Computed values

P-3c1 Mg4Nb2O9(0001) on Fm-3m Na2Te(111); r2SCAN+rVV10 with HSE06 band edges; ΔEv (Mg4Nb2O9 relative to Na2Te) -2.10 eV; ΔEc (Mg4Nb2O9 relative to Na2Te) 0.429 eV
R-3 CaSnO3(01-12) grown on P42/nmc HfO2(101); r2SCAN+rVV10; ideal work of separation (W_sep) 1.68 J/m²; shortest interatomic distance across the interface 2.01 angstrom; interfacial dipole -1.77 eV